First-principles data

r²SCAN+rVV10 run on 5-layer stack of BN in Ab Bc Ca Ab Ca stacking, site order: bottom to top, uppercase = anion finished: spacing between the facing atomic planes of layers 1 and 2 (from the bottom) = 3.277 Å, spacing between the facing atomic planes of layers 2 and 3 (from the bottom) = 3.264 Å, spacing between the facing atomic planes of layers 3 and 4 (from the bottom) = 3.264 Å, spacing between the facing atomic planes of layers 4 and 5 (from the bottom) = 3.277 Å
optB86b-vdW run on 5-layer stack of WS2 in AbA CaC BcB AbA BaB stacking, site order: bottom to top, uppercase = anion (remark: not checked against measurements) finished: spacing between the facing atomic planes of layers 1 and 2 (from the bottom) = 3.067 Å, spacing between the facing atomic planes of layers 2 and 3 (from the bottom) = 3.065 Å, spacing between the facing atomic planes of layers 3 and 4 (from the bottom) = 3.066 Å, spacing between the facing atomic planes of layers 4 and 5 (from the bottom) = 3.075 Å